Simulation summary

gaseous SbCl2(NCO)⁺, doublet, cation of: dichloro(isocyanato)antimony; ωB97X-D3(BJ); centre-to-ligand Sb–Cl distance: 2.244 Å; Sb–N distance: 1.945 Å; angle between two Sb–Cl bonds: 107 degrees; narrowest Cl–Sb–N angle: 103 degrees; maximum Cl-Sb-N angle: 107 degrees
gaseous SbCl2⁺, singlet, cation of: antimony dichloride; ωB97X-D3(BJ); centre-to-ligand Sb–Cl distance: 2.237 Å; angle between two Sb–Cl bonds: 100 degrees